CaCsP (P4/nmm, no. 129), (001) plane strained biaxially by -0.5% by r2SCAN meta-GGA => calculated smallest direct gap 2.112 eV
Al2InP2Sb (Cm, no. 8), ε_[100] = +1.2%, uniaxial by SOGGA11-X => calculated smallest direct gap 3.411 eV
Cs2KF3 (I4/mmm, no. 139) by HSE06 hybrid DFT => calculated smallest direct gap 4.650 eV
CuLi3Cl4 (I-42m, no. 121) by SOGGA11-X => calculated smallest direct gap 6.907 eV
Cu2O (Pn-3m), +1.5% biaxial strain in the (111) plane by RS-DDH => calculated smallest direct gap 1.552 eV [expt.: unstrained Cu2O (Pn-3m): band gap 2.0 eV (0 K)]
CaSrBa2S4 (P2/m, no. 10) by DD-r2SCANH => calculated smallest direct gap 3.912 eV
Tl2Fr2I3Br (Pm, no. 6), ε_[001] = +2%, uniaxial by rVV10 => calculated smallest direct gap 2.703 eV
SnSi2Ge3 (Cm), -2% biaxial strain in the (001) plane by TASK => calculated smallest direct gap 1.239 eV